Calculated properties

FeCr2Se4 (space group C2/m); HSEsol; theoretical Eg: 0.69 eV